Within RPBE on rescaled r2SCAN geometries, a free-standing (010) nanofilm (thickness 0.17 nm) of palladium monosilicide (space group Pnma, no. 62) (1 atom thick, at 300 K, current in the [001] direction) (remark: not checked against measurements; as cut, the layer is separate chains rather than a bonded sheet; partly reconstructed from the ideal cut) is found to have a ballistic conductance per width of 1.68 G₀/nm, a ballistic conductance per cross-sectional area of 0.747 ×10¹⁵ S/m², a ratio to the bulk's ballistic conductance per area of 1.69 and a ratio to the bulk's conductivity (at the same constant relaxation time) of 0.720.
A free-standing (111) nanofilm (thickness 1.07 nm) of AlSc (space group Pm-3m, no. 221) (thickness 11 atomic layers, two Al-terminated surfaces, T = 300 K, I ∥ [10-1]) was studied in PBEsol on rescaled r2SCAN geometries (remark: not checked against measurements), where its ballistic conductance per width (Fermi level shifted by -0.2 eV) equals 3.84 G₀/nm, its ballistic conductance per width (Fermi level shifted by -0.1 eV) equals 3.81 G₀/nm, its ballistic conductance per width (Fermi level shifted by +0.1 eV) equals 3.90 G₀/nm and its ballistic conductance per width (Fermi level shifted by +0.2 eV) equals 1.81 G₀/nm.